DFT results

1. the gas-phase protolysis GaF3 + N2H4 → Ga(NH2NH)F2 + HF: r2SCAN-D4//ωB97X-D3(BJ) enthalpy change of the reaction at 298 K 31.2 kJ/mol
2. aqueous wet-etch step in which water breaks the Si-Br bond of the post-halogen-etch silicon model cluster Si(SiH3)3-Br, extra explicit H2O: 3, medium: pure water, mechanism: associative: ωB97M-V/SMD//B3LYP-D4 (remark: this method missed its lab check; no saddle was found, so a constrained structure stands in for it) TS1 electronic energy relative to the free reactants (Si-O bond forms) -17.9 kJ/mol
3. amorphous Si3N4 with 4.3×10¹⁴ cm⁻² NH2 and 4.3×10¹⁴ cm⁻² NH, reaction C2H2N3* + H2 → triazole + H* at a full inhibitor layer of 1,2,4-triazole (bound by triazole + NH2* → C2H2N3* + NH3; 3.4 per nm²), lateral cell area: 1.16 nm²: r2SCAN+rVV10 (remark: this method missed its lab check on layers' densities and losses; its edge-sharing tetrahedra may be unusually reactive; one patch of a glass that a learned potential made; the slab has a lower form) reaction barrier from the adsorbed state 3.15 eV, ΔE_TS (vs. separated reactants) 3.04 eV, reaction energy including product desorption, relative to the separated reactants 0.89 eV
4. amorphous HfO2 surface bearing 6.7 OH groups per nm², reaction O-[C3H9Si]* + HfCpCl3 → O-Hf(C5H5)Cl2* + [C3H9Si]Cl (HfCpCl3 = trichloro(cyclopentadienyl)hafnium) at a full inhibitor layer of (dimethylamino)trimethylsilane (bound by SiMe3(NMe2) + H* → SiC3H9* + C2H7N; 2.5 per nm²), less one molecule per cell,, lateral cell area: 1.19 nm²: r2SCAN+rVV10 (remark: one patch of a glass that a learned potential made) Bader atomic charge of the O atom taking part in the reaction, at the transition state -1.38 e, Bader atomic charge of the Si atom taking part in the reaction, at the transition state 2.87 e, Bader atomic charge of the Hf atom taking part in the reaction, at the transition state 2.40 e, Bader atomic charge of the Cl atom taking part in the reaction, at the transition state -0.70 e
5. Ru(CH2CHCHCH2)(CO)3* on Ru(0001): r2SCAN+rVV10//rev-vdW-DF2 (remark: the same calculation in rev-vdW-DF2 missed its lab check) binding energy to the surface (negative if bound) -4.88 eV, formation energy relative to Ru(s), CH4(g), H2O(g) and H2(g) 6.65 eV
6. t-ZrO2:La (P42/nmc) with 12.5% La on the cation sublattice and 3.12% charge-compensating V_O on the O sublattice, zero external stress, random alloy modelled by one Zr28La4O62 SQS: r2SCAN+rVV10 mean Z* of La 4.24 e, mean Z* of Zr 5.40 e, mean Z* of O -2.71 e
7. isolated neutral Cr–Lu atom pair, energetically most favorable electronic state identified: scalar-relativistic r2SCAN excitation energy from the lowest to the next electron configuration found at 1.8 Å 0.84 eV, excitation energy from the lowest to the next electron configuration found at 2 Å 0.34 eV, excitation energy from the lowest to the next electron configuration found at 2.2 Å 0.23 eV, excitation energy from the lowest to the next electron configuration found at 2.4 Å 0.41 eV
8. (111) facet of In2O3 in the bixbyite structure, hydroxylated to 3.4 bridging OH per nm², surface O atom (bonded to 3 In, and to Hf of the adsorbate; 0.3 Å below the adsorbate-free surface's top heavy atom) beside the adsorbed product of the step O-H* + Hf(NMe2)4 → O-Hf(NMe2)3* + HNMe2, coverage 0.56 × 10¹⁴ cm⁻²: r2SCAN on r2SCAN+rVV10 geometries (remark: the product may have lower forms) Bader atomic charge q(O) in the electronic ground state -1.31 e, Q_Bader of O (final state, incl. core-hole charge) -0.82 e
9. hydroxylated (0001) surface of α-Al2O3 with a bridging OH density of 15.3 nm⁻², Ti atom (in Cl2Ti; bonded to 2 Cl, and to 3 O of the surface) of the adsorbed product of the step O-H* + O-TiCl3* → (O)2TiCl2* + HCl (earlier: TiCl4 binds at O-H and loses Cl as HCl), coverage 0.73 × 10¹⁴ cm⁻²: r2SCAN ΔSCF on r2SCAN+rVV10 geometries (remark: not checked against measurements; the product may have lower forms; less sure for a transition metal in a compound) initial-state contribution to the Ti 2p3/2 core-level shift relative to Ti bonded to 4 Cl in gas-phase TiCl4 -2.51 eV
10. α-cristobalite SiO2(101) with 4.9 single silanols per nm², reaction O-H* + SiH2(NEt2)2 → O-SiH(NEt2)2* + H2 (first ligand exchange), 1.63 nm² cell: r2SCAN+rVV10 final length of the Si-O bond formed in the reaction 1.64 Å
11. vacuum-separated ZrO2 (001) slab containing 2 cation planes and constructed from the non-centrosymmetric orthorhombic structure (space group Pca2_1), polarized along c, with OH⁻ and H⁺ bound to the positive and negative surfaces respectively, each at a coverage of 1 per 27 Å²: one-shot HSE06 on r2SCAN+rVV10 orbitals and geometries (remark: not checked against measurements; it may have no barrier to the lower form; rough, as the bare film leaves this phase; only metastable) ΔE per surface charge pair added by H2O uptake, vs. the bare slab (negative if favorable) -0.392 eV
12. the gas-phase reaction Ga(NHtBu)3 → Ga(NH2)(NHtBu)2 + Me2C=CH2: ωB97M-V//PBE0-D3(BJ) (remark: not checked against measurements) one-step enthalpic barrier at 298 K 270.7 kJ/mol, single-step Gibbs free energy barrier at 298 K and 1 bar 271 kJ/mol, single-step Gibbs free energy barrier at 500 K and 1 bar 272 kJ/mol, single-step Gibbs free energy barrier at 700 K and 1 bar 273 kJ/mol